Computed values

rev-vdW-DF2 predicts that a single nitrogen atom substituted into the ruthenium lattice 0.3 Å beneath the (101̄1) face (N does not stay on-site when relaxed) has a height of N above the clean surface's top atoms of 0.58 Å, a displacement of N from the lattice site of 2.14 Å, a distance from N to the nearest Ru of 1.95 Å, a Bader charge of N of -0.86 e and a largest displacement of a host atom of 0.15 Å.
rev-vdW-DF2 gives substitutional N at the Si site 5.0 Å below the Ni/Si-terminated NiSi(010) surface (b < a < c setting) a height of N above the clean surface's top atoms of -5.09 Å, a displacement of N from the lattice site of 0.71 Å, a distance from N to the nearest Si of 1.93 Å, a distance from N to the nearest Ni of 1.96 Å, a Bader charge of N of -1.50 e and a largest displacement of a host atom of 0.38 Å.
rev-vdW-DF2 gives N in place of one Ti atom in the top plane of the Si/Ti-terminated C54-TiSi2(131) surface (shortest axis a, longest axis c, nitrogen relaxes out of the lattice site) (remark: metastable, as the impurity lies lower away from the site) a height of N above the clean surface's top atoms of -0.55 Å, a displacement of N from the lattice site of 1.32 Å, a distance from N to the nearest Si of 1.72 Å, a Bader charge of N of -1.96 e and a largest displacement of a host atom of 0.17 Å.